## TiV2Mo (space group F-43m)
HSE results
formation energy: 0.06 eV per atom